compound	symmetry	system	theory	remark	result
zinc-blende GaAs	F-43m	Si on As's site next to a vacancy of Ga, net spin 0 μB at charge 0 and 1 μB at charge -1	DD-r2SCAN	it has rearranged away from the named sites; the same atoms are lower as another defect; one charge is never the lowest (negative U); such values missed their lab check	energy released on relaxing charge state -1 from the equilibrium geometry of charge state 0 to its own 0.71 eV
normal C-O bond close to the 4H-SiC(1$\bar{1}$00)/SiO$_2$ interface	-	0.4 Å into the amorphous SiO2 from interface 1, total charge 0, reaction: C-O + H2O → C-OH + H-O	HSE06	one path at one site in one model; may include a change elsewhere in the stack; more than one step, with one saddle converged; the products have a lower arrangement; not checked against measurements	back-reaction barrier, E$_b$,rev 1.56 eV
a shorted capacitor of wurtzite GaN (0001) between VO2-ended SrVO3(001) electrodes	-	8 cation planes thick, cubic perovskite SrVO3 strained to fit the film, abrupt single-domain model	r2SCAN+rVV10	not checked against measurements; an electrode reconstructed	out-of-plane strain at the film center relative to bulk with the same in-plane lattice parameters -0.3 %
supported Mn_3 cluster on bare MgO(100)	-	unreacted adsorbed state	PBEsol	the same calculation in r2SCAN+rVV10 missed its lab check	ΔE(upright or heaped − flat-lying) -0.44 eV
ZrO$_2$ (polar orthorhombic, No. 29) doped with Zn and Mo on 3.12% and 3.12% of the cation sites respectively	-	zero stress, single Zr$_{30}$ZnMoO$_{64}$ SQS, lowest-energy unconstrained switching path found, 32 f.u. reversed	r2SCAN+rVV10	-	average volume per cation in the transition-state structure 34.02 Å³; theoretical E$_{gap}$ (at the transition state) 2.7 eV
Sc-doped SrZrO$_3$ perovskite with 1 Sc on Zr sites and 1 interstitial hydrogen per 8 f.u.	-	most favorable arrangement found, cell and ions relaxed, space group P1, referred to pseudo-cubic axes a ≤ b ≤ c	r2SCAN+rVV10	not checked against measurements	a 4.088 Å; b 4.105 Å; c lattice parameter 4.112 Å; V$_f$.u. 69.01 Å³; average inter-octahedral bond angle at the shared anions 155.2 deg; maximum absolute deviation of the lattice angles α, β, γ from 90° 0.6 deg
amorphous 2:3:1 indium-gallium-zinc oxide	-	Ga atom (bonded to 4 O; 3.37 Å from the defect) at interstitial H (charge -1; as a hydroxyl; nearest metals Zn at 2.4 Å, Zn at 2.5 Å, In at 2.6 Å, Ga at 2.9 Å and Ga at 3.3 Å)	LAK on r2SCAN geometries	such values missed their lab check; a learned potential made the glass; metals trap two of the electrons, and in HSE06 such forms are almost never as stable as charge +1; includes a lasting rearrangement of the glass	⁷¹Ga quadrupole coupling constant (C_Q) 22.9 MHz
fluorinated alpha-Al$_2$O$_3$(0001), 15.3 F/nm²	-	ligand transfer F* + AlH(CH3)2 → H* + AlF(CH3)2, which hands H to a top Al atom (originally bonded to 3 O and 3 F), cell area 1.37 nm²	HSE06-D3(BJ)//r2SCAN+rVV10	not checked against measurements	pre-reaction adsorption energy, negative for a bound state -0.46 eV; reaction energy from the separated reactants to the separated products 0.14 eV; E(adsorbed products) − E(separated reactants) -0.31 eV; desorption energy of the gaseous reaction product 0.46 eV
β-Si$_3$N$_4$(0001) with a mixed termination of 6.0 OH nm⁻² and 6.0 NH nm⁻²	-	etch step (*N)2Si(OH)2 + H2O(g) + H2O(g) → (*N)Si(OH)3 + *NH + H2O(g) (H2O breaking the Si-N back bond, with a second H2O as the proton's relay; once the site has reacted with 1 H2O; the site also has a dative bond to *NH2), in-plane cell area of 1.50 nm²	r2SCAN+rVV10	the saddle covers only part of the step; the surface is metastable, as it has a lower form; charges from the smooth valence density	AIM atomic charge of the reacting Si at the TS geometry 3.16 e; AIM atomic charge of the reacting N at the TS geometry -2.15 e
InGaZnO$_4$	P2/m	defect pair of tin at the gallium position and lithium at the zinc position, Ga and Zn ordered in rows, charge +1, spin 1/2, about C1 symmetry, nucleus: Sn with 5 O at 1.96 to 2.08 Å, part of the defect, 4.14 Å from the atom with the most spin	r2SCAN on HSE06 geometries	-	site spin magnetisation (Voronoi-cell integration) 0.000 electrons
a single Pd adatom at an A step (with a square microfacet) of Ir(111)	-	-	transition-state theory on r2SCAN+rVV10	this method missed its lab check on barriers	ledge-diffusion hop rate per path along the step bottom at 25 °C 40 s⁻¹; ledge-diffusion hop rate per path along the step bottom at 100 °C 6900 s⁻¹; ledge-diffusion hop rate per path along the step bottom at 250 °C 2.4e+06 s⁻¹; ledge-diffusion hop rate per path along the step bottom at 400 °C 6.2e+07 s⁻¹
H-terminated InN(0001) apart from the reaction site	-	reaction AlCl3(g) + NH2* → NH(AlCl2)* + HCl(g) (exchange with a surface group; the two bonds swap partners) at a surface In atom, 0.75 ML H coverage, H on an adjacent In, 1.30 nm² surface cell	rev-vdW-DF2//r2SCAN+rVV10	not checked against measurements; other bonds change too; the surface rearranged as it relaxed	reaction energy from separated reactants to separated products -0.13 eV; reaction energy excluding product desorption (separated reactants to adsorbed products) -0.33 eV; energy cost of desorbing the gaseous product from the surface 0.20 eV